Arsenic on the tellurium site (As_{Te}) in Hg3Se2Te (Pmm2) (1-in-4 replacement) was studied in DFT-PBEsol, where its substitution energy equals 0.87 eV.